Computed values

WC predicts that AuCuIn8 (space group C222) (remark: doubtful: it includes the strain energy of another functional's geometry) has a ΔH_f of -0.05 eV per atom.

DFT (LDA) predicts that Cu3Au-type Ni3Mn (remark: doubtful: it includes the strain energy of another functional's geometry) has a ΔH_f of 0.02 eV per atom.

PET-OMat-S (machine-learned potential) gives VLiNCl (space group P-6m2) a ΔH_f of -0.73 eV per atom.

DFT-PBEsol predicts that the Ni-Cu-In compound Ni2CuIn (space group F-43m) has a ΔH_f of -0.02 eV per atom.

PBE+U predicts that K14Mn2O9 (space group P-3) has a ΔH_f of -1.40 eV per atom.

DFT-PBE gives ordered CdS0.5Se0.5 (space group P4/mmm) a ΔH_f of -0.47 eV per atom.

DFT-PBEsol gives ZrPdSi2 (space group Pmc21) a ΔH_f of -0.61 eV per atom.

DFT-r2SCAN predicts that ordered Sn0.5Si0.5C (space group P63mc) (remark: doubtful: it includes the strain energy of another functional's geometry) has a ΔH_f of 0.34 eV per atom.

PW91 predicts that ordered In0.5Ga0.5Sb (space group P3m1) (remark: doubtful: it includes the strain energy of another functional's geometry) has a ΔH_f of -0.10 eV per atom.

MACE-MPA-0 (machine-learned potential) gives SnCSi2O8 (space group Cmmm) a ΔH_f of -1.47 eV per atom.

PBE+D2 gives LiSn2C4 (lithium tin carbide) (space group Amm2) (remark: doubtful: it includes the strain energy of another functional's geometry) a ΔH_f of 0.62 eV per atom.

DFT-PBEsol gives Ba2RuPbO6 (barium ruthenium lead oxide) (space group P4/mmm) a ΔH_f of -1.77 eV per atom.